Simulation summary

1. intermetallic ZrFeNi2Pd2 (Imm2, orthorhombic): r²SCAN (remark: doubtful: the cell and its end members may not have kept one structure) energy of mixing from ZrFeNi4 and ZrFePd4 in the F-43m structure -7.497 meV/atom